First-principles data

Crystal & Case & Method & Remark & Infrared intensity (per cell, field normal to the surface) [km/mol] \\
\hline
amorphous SiO$_{2}$ surface model (OH coverage = 4.1 nm⁻²) & band of the bend of OH bonded to Si (mixed with the Si-O stretch of OH bonded to Si; motion of the slab's own bonds; the 3rd highest in wavenumber of 3 such; 3 modes per cell), 1.5 nm² cell & rev-vdW-DF2 & not checked against measurements; one small patch, and a learned potential made the glass; less sure, as it couples to atoms that were held & 120 \\